Compound  Symmetry  System  Method  Remark  V/N [Å³/atom]
tetragonal ZrSe2  No. 137  -  DFT (LDA)  -  23.2
TaSbO5  I4mm  -  DFT-PBEsol  -  18.6
HfTi2NbN4  P2/m  -  DFT-PBE  -  10.5
monoclinic LiAgFeTe2  No. 12  at 6 GPa  DFT-PBEsol  not the ground state  21.9